- alpha-cristobalite SiO₂ (101) surface bearing 4.9 F per square nanometre, etch step (*O)SiF3 + Cl(g) → *O• + SiClF3(g) (Cl• breaking the last Si-O back bond, from the Si side; once the site has reacted with 2 HF), 1.63 nm² cell: rev-vdW-DF2//r²SCAN+rVV10 (remark: r2SCAN+rVV10 missed its lab check on barriers; semilocal DFT tends to lower or remove radicals' barriers) activation barrier (from the adsorbed state) 1.25 eV, reverse barrier (from the adsorbed products) 0.17 eV, overall barrier (largest rise from any state to a later one, desorption included) 1.41 eV